Simulation summary

Si: silicon with 2 B added and 3 Si removed, structure 276f26 was studied in r2SCAN, where its E − E_initial equals 0.04 eV.